Simulation summary

Formula	System	Theory	Remark	Zr 3d XPS binding energy difference (solid vs. Fermi level minus gas-phase ZrF₄ vs. vacuum level) [eV]
monoclinic ZrO2(010) between TiN(001) electrodes	Zr atom (bonded to 6 O at 1.99 to 2.35 Å and 1 N at 2.62 Å; 2.7 Å into the monoclinic ZrO2(010) from the electrode's outer plane) in a stack	LAK ΔSCF on r2SCAN geometries	atoms' shifts narrowly missed their lab check; one small model of the interface; the stack has a lower, rebuilt form; the stack's own moments are left out; a final state screened by an electron from the metal, up to 1 eV under the poorly screened one; the oxide's binding energies are probably too high	-8.79
o-phase Hf₀.₅Zr₀.₅O₂ MIM stack (TiN(111) electrodes, O excess of 5.6 atoms nm⁻²)	Zr atom (bonded to 6 O at 1.99 to 2.35 Å; 2.9 Å into the orthorhombic Hf0.5Zr0.5O2 from the electrode's outer plane that the polarization points away from) in a stack	LAK ΔSCF on r2SCAN geometries	atoms' shifts narrowly missed their lab check; one small model of the interface; the oxide has a head-to-head domain wall; a final state screened by an electron from the metal, up to 1 eV under the poorly screened one; the oxide's binding energies are probably too high	-8.88